DFT results

Calculations on cubic AlMoV6 (Pm-3, no. 200) with DFT-r2SCAN yield a wavelength of the dip in reflectivity of 410 nm and a reflectance at the dip of 55 %.
Calculations on cubic Co3FeS4 (P-43m, no. 215) with DFT-r2SCAN yield a wavelength of the dip in reflectivity of 520 nm and a reflectance at the dip of 28 %.
Calculations on orthorhombic Ir5TaTi6 (Cmmm, no. 65) with DFT-r2SCAN yield a wavelength of the dip in reflectivity of 410 nm and a reflectance at the dip of 49 %.
Calculations on MgSn (R-3m) with DFT-r2SCAN yield a wavelength of the dip in reflectivity of 520 nm and a reflectance at the dip of 59 %.
With DFT-r2SCAN, we obtain for tetragonal Au2CaMg2 (I4/mmm, no. 139) a wavelength of the dip in reflectivity of 660 nm and a reflectance at the dip of 72 %.
Calculations on tetragonal Ni4Sc3Ti (P4/mmm, no. 123) with DFT-r2SCAN yield a wavelength of the dip in reflectivity of 570 nm and a reflectance at the dip of 34 %.
With DFT-r2SCAN, we obtain for orthorhombic Al9Ba3Cu2 (Immm, no. 71) a wavelength of the dip in reflectivity of 690 nm and a reflectance at the dip of 56 %.
Calculations on monoclinic Cu2Ga4Sc3 (C2/m, no. 12) with DFT-r2SCAN yield a wavelength of the dip in reflectivity of 410 nm and a reflectance at the dip of 43 %.
Calculations on tetragonal Mo2NbV5 (I4/mmm, no. 139) with DFT-r2SCAN yield a wavelength of the dip in reflectivity of 430 nm and a reflectance at the dip of 53 %.
Calculations on orthorhombic Ca3In8Zn3 (Immm, no. 71) with DFT-r2SCAN yield a wavelength of the dip in reflectivity of 670 nm and a reflectance at the dip of 67 %.
With DFT-r2SCAN, we obtain for La2Au4InAl3 (P-4m2) a wavelength of the dip in reflectivity of 400 nm and a reflectance at the dip of 35 %.
Calculations on rhombohedral TaTe2 (R-3m, no. 166) with r²SCAN+rVV10 yield a wavelength of the dip in reflectivity of 450 nm and a reflectance at the dip of 27 %.
Calculations on NbMnRuZn (F-43m) with DFT-r2SCAN yield a wavelength of the dip in reflectivity of 520 nm and a reflectance at the dip of 54 %.
Calculations on α-HgNa with DFT-r2SCAN yield a wavelength of the dip in reflectivity of 480 nm and a reflectance at the dip of 17 %.
Calculations on cubic AlMgScY (F-43m, no. 216) with DFT-r2SCAN yield a wavelength of the dip in reflectivity of 410 nm and a reflectance at the dip of 49 %.
With DFT-r2SCAN, we obtain for orthorhombic Al11Y3 (Immm, no. 71) a wavelength of the dip in reflectivity of 470 nm and a reflectance at the dip of 64 %.
Calculations on cubic AuGeMg (F-43m, no. 216) with DFT-r2SCAN yield a wavelength of the dip in reflectivity of 510 nm and a reflectance at the dip of 20 %.
Calculations on Sr2Cu4Sb3As (P-4m2) with DFT-r2SCAN yield a wavelength of the dip in reflectivity of 620 nm and a reflectance at the dip of 30 %.
With DFT-r2SCAN, we obtain for orthorhombic BiSc5Se4 (Immm, no. 71) a wavelength of the dip in reflectivity of 530 nm and a reflectance at the dip of 24 %.
Calculations on cubic BiMg3 (Pm-3m, no. 221) with DFT-r2SCAN yield a wavelength of the dip in reflectivity of 500 nm and a reflectance at the dip of 57 %.
With DFT-r2SCAN, we obtain for orthorhombic Ag4Al4Y3 (Immm, no. 71) a wavelength of the dip in reflectivity of 420 nm and a reflectance at the dip of 35 %.
With DFT-r2SCAN, we obtain for Heusler ScPd2In (Fm-3m) a wavelength of the dip in reflectivity of 560 nm and a reflectance at the dip of 30 %.
With DFT-r2SCAN, we obtain for tetragonal B2IrNb2 (P4/mbm, no. 127) a wavelength of the dip in reflectivity of 500 nm and a reflectance at the dip of 49 %.
With DFT-r2SCAN, we obtain for Ru2CrSn (Fm-3m) a wavelength of the dip in reflectivity of 400 nm and a reflectance at the dip of 54 %.